Computed values

According to DFT-r2SCAN, the (110) surface plane of Sc6Rh2Al [#71] has a surface energy per unit area of 1.43 J/m².
According to DFT-r2SCAN, the (010) surface plane of Ba5Bi2O2 [#62] (remark: may be polar) has a surface energy per unit area of 0.37 J/m².
According to DFT-r2SCAN, the (111) surface plane of Cd2V2O7 [#12] has a surface energy per unit area of 0.67 J/m².
According to r2SCAN+rVV10, the (001) surface of KNd2CuS4 [Cmcm] has a surface energy per unit area of 0.65 J/m².
According to DFT-r2SCAN, the (221) surface plane of Nb3B2 [#127] has a surface energy per unit area of 3.22 J/m².
At the DFT-r2SCAN level, the (10-10) surface plane of Mg2Mn3O8 [#186] shows a surface energy per unit area of 1.21 J/m².
According to DFT-r2SCAN, the (11-20) surface plane of SrAcIn [#194] has a surface energy per unit area of 0.75 J/m².
At the DFT-r2SCAN level, the (112) surface of SrZnF4 [I41/a] shows a surface energy per unit area of 0.57 J/m².
At the DFT-r2SCAN level, the (10-1) surface plane of Sr2MgWO6 [#12] shows a surface energy per unit area of 1.29 J/m².
According to DFT-r2SCAN, the (10-14) surface plane of Ta3MnFe8 [#160] has a surface energy per unit area of 2.87 J/m².
At the DFT-r2SCAN level, the (023) surface plane of Sc4SiS2 [#63] shows a surface energy per unit area of 1.10 J/m².
At the DFT-r2SCAN level, the (21-31) surface plane of WC-type VN shows a surface energy per unit area of 3.50 J/m².
According to DFT-r2SCAN, the (111) surface of Cr2B [I4/mcm] (no spin) has a surface energy per unit area of 3.92 J/m².
At the DFT-r2SCAN level, the (210) surface plane of CaGaP [#129] shows a surface energy per unit area of 0.56 J/m².
According to DFT-r2SCAN, the (010) surface of Sc7Ge2Te2 [Imm2] has a surface energy per unit area of 0.79 J/m².
At the DFT-r2SCAN level, the (20-21) surface plane of double hexagonal close-packed La shows a surface energy per unit area of 0.79 J/m².